Computed values

- α-cristobalite SiO2(101) surface with 4.9 single silanol groups per nm², band of the symmetric C-H stretch of CH3 bonded to Si (3 modes per cell) at the reacting site before the step O-SiMe3* + ZnEt2 → O-ZnEt* + SiMe3Et (earlier: SiMe3(NMe2) binds at O-H and loses NMe2 as HNMe2), 1.6 nm² cell: PBEsol (remark: such values missed their lab check in r2SCAN+rVV10) ω_harm (intensity-weighted mean) 2945 cm⁻¹